Computed values

* orthorhombic Ge2Si2C (Imm2, no. 44): HSE06 density of states within about 0.4 eV of the Fermi level 0.044 states/eV per atom